Simulation summary

Formula & Symmetry & Case & Functional & Nearest-neighbour distance d$_{NN}$ of F (neighbour: Sn), charge +1 [Å] & off-center distance of the F dopant, charge state +1 [Å] \\
\hline
rutile tin dioxide & P4$_2$/mnm, tetragonal & F$_{O}$ & DD-RSH-CAM & 2.20 & 0.02 \\